First-principles data

Calculations on LaYO3 (P3m1) (at 10 GPa) with PW91 (remark: doubtful) yield a directional harmonic mean hole mass ⟨1/mh*⟩⁻¹ of 2.322 m_0.

With GGA-PBE, we obtain for pre-perovskite PbTiO3 (I4/m) (+1.5% biaxial strain in the (001) plane) a directional harmonic mean hole mass ⟨1/mh*⟩⁻¹ of 1.216 m_0, a ΔE vs. the undeformed cell of 1.168 meV per atom and a mean in-plane stress σ∥ (positive = tensile) of 1.056 GPa.

With GGA-PBEsol, we obtain for AlYN₂ (#166) (cell parameters taken from YScN₂) a directional harmonic mean hole mass ⟨1/mh*⟩⁻¹ of 0.412 m_0.

With GGA-PBE, we obtain for AlRbSiO₄ (#173) (+3% uniaxial strain parallel to [112̄0]) (remark: doubtful) a directional harmonic mean hole mass ⟨1/mh*⟩⁻¹ of 1.911 m_0.